[PET-MAD-S 1.6 (machine-learned potential)] SrAu₄Sb₂ (#166) (remark: without LO-TO splitting): highest phonon wavenumber at q = 0 (without LO–TO splitting) = 139 cm⁻¹
[r2SCAN meta-GGA] Ti2Cu7 (Fmmm) (remark: without LO-TO splitting): highest phonon wavenumber at q = 0 (without LO–TO splitting) = 389 cm⁻¹
[r2SCAN meta-GGA] La2Lu2Ge2O (I4/mmm) (remark: without LO-TO splitting): highest phonon wavenumber at q = 0 (without LO–TO splitting) = 414 cm⁻¹
[r2SCAN meta-GGA] Ca₂Pb₄Se₃S₃ (#10) (remark: without LO-TO splitting): highest phonon wavenumber at q = 0 (without LO–TO splitting) = 238 cm⁻¹
[rVV10] NiPt₅Zn₄ (#123) (remark: without LO-TO splitting): highest phonon wavenumber at q = 0 (without LO–TO splitting) = 219 cm⁻¹
[PET-OMat-S (machine-learned potential)] TiNb₃C₄ (#25) (remark: without LO-TO splitting): highest phonon wavenumber at q = 0 (without LO–TO splitting) = 580 cm⁻¹
[DFT (PBEsol)] Pu₃Si₂ (#127) (remark: without LO-TO splitting): highest phonon wavenumber at q = 0 (without LO–TO splitting) = 395 cm⁻¹
[SevenNet-l3i5 (machine-learned potential)] Mn₂CdGa (#123) (remark: without LO-TO splitting): highest phonon wavenumber at q = 0 (without LO–TO splitting) = 210 cm⁻¹
[DFT (PBEsol)] Ti₄AlGeC₂ (#187) (remark: without LO-TO splitting): highest phonon wavenumber at q = 0 (without LO–TO splitting) = 657 cm⁻¹
[PET-OMat-S (machine-learned potential)] Ni₅CuIn₂ (#166) (remark: without LO-TO splitting): highest phonon wavenumber at q = 0 (without LO–TO splitting) = 227 cm⁻¹
[PET-OMat-S (machine-learned potential)] Co₂CuAl (#123) (remark: without LO-TO splitting): highest phonon wavenumber at q = 0 (without LO–TO splitting) = 350 cm⁻¹
[DFT (PBEsol)] SrTlO6Cl (P312) (remark: without LO-TO splitting): highest phonon wavenumber at q = 0 (without LO–TO splitting) = 647 cm⁻¹
[EAM (force field)] Fe₁₀CoPt (#2) (remark: without LO-TO splitting): highest phonon wavenumber at q = 0 (without LO–TO splitting) = 326 cm⁻¹
[SevenNet-0 (machine-learned potential)] Hg₅S₃Se₂ (#8) (remark: without LO-TO splitting): highest phonon wavenumber at q = 0 (without LO–TO splitting) = 256 cm⁻¹
[PET-OMat-S (machine-learned potential)] CrMnCo₄Al₂ (#166) (remark: without LO-TO splitting): highest phonon wavenumber at q = 0 (without LO–TO splitting) = 350 cm⁻¹
[DFT (PBEsol)] InSiGe₂C₃N (#6) (remark: without LO-TO splitting): highest phonon wavenumber at q = 0 (without LO–TO splitting) = 788 cm⁻¹
[SevenNet-l3i5 (machine-learned potential)] K₄WO₅ (#79) (remark: without LO-TO splitting): highest phonon wavenumber at q = 0 (without LO–TO splitting) = 766 cm⁻¹
[SevenNet-l3i5 (machine-learned potential)] PbBiSe2F (P4/nmm) (remark: without LO-TO splitting): highest phonon wavenumber at q = 0 (without LO–TO splitting) = 264 cm⁻¹
[DFT (PBEsol)] YLuSi2 (Amm2) (remark: without LO-TO splitting): highest phonon wavenumber at q = 0 (without LO–TO splitting) = 361 cm⁻¹
[MACE-MPA-0 (machine-learned potential)] TiV₂Mo (#225) (remark: without LO-TO splitting): highest phonon wavenumber at q = 0 (without LO–TO splitting) = 276 cm⁻¹
[DFT (PBEsol)] AgNiSn (#216) (remark: without LO-TO splitting): highest phonon wavenumber at q = 0 (without LO–TO splitting) = 215 cm⁻¹
[DFT (PBEsol)] Ag₂MgC₂O₆ (#148) (remark: without LO-TO splitting): highest phonon wavenumber at q = 0 (without LO–TO splitting) = 1386 cm⁻¹
[PET-MAD-S 1.6 (machine-learned potential)] Ti₃NbSiC₂ (#63) (remark: without LO-TO splitting): highest phonon wavenumber at q = 0 (without LO–TO splitting) = 662 cm⁻¹
[DFT (PBEsol)] Ca3In2O5Se (P4/mmm) (remark: without LO-TO splitting): highest phonon wavenumber at q = 0 (without LO–TO splitting) = 683 cm⁻¹